Simulation summary

With DFT-r2SCAN, we obtain for a (100)-oriented film of AuGeTe4 (thickness ≈ 10 Å, indices referred to the ordered cell, Se substituted for the outermost Te) (remark: doubtful) a density of states within about 0.2 eV of the Fermi level of 0.434 states/eV per atom.
With DFT-r2SCAN, we obtain for PbSiGe3O9 in P-6c2 a formation energy of -1.96 eV/atom.
Calculations on a Cd-on-Mg substitution (CdMg) in orthorhombic MgPtPdAu in No. 47 (1/8 substitution) with DFT-HSE06 yield a density of states within about 0.4 eV of the Fermi level of 0.370 states/eV per atom.
With DFT (LDA), we obtain for a (10-10) slab of hexagonal Mg3Y3PtSi2 in No. 189 (18.6 Å thick layer) a computed band gap of 0.00 eV.